{"compound": "junction between Ba₀.₅Pb₀.₅Hf₀.₇₅Sn₀.₂₅O₃ and YLuO₃, strained to Ba₀.₅Pb₀.₅Hf₀.₇₅Sn₀.₂₅O₃ (001)", "method": "a dielectric-dependent hybrid + spin-orbit coupling", "remark": "this method failed a lab check: barrier for electrons", "electron barrier from the first layer into the second [eV]": 1.970}
{"compound": "junction between InAs and Al₀.₅₆₂₅Ga₀.₄₃₇₅As₀.₁₂₅Sb₀.₈₇₅, strained to InAs (110)", "method": "HSE06 + spin-orbit coupling", "electron barrier from the first layer into the second [eV]": 1.317, "hole barrier from the first layer into the second [eV]": -0.335, "computed first layer's gap [eV]": 0.300, "computed second layer's gap [eV]": 1.282}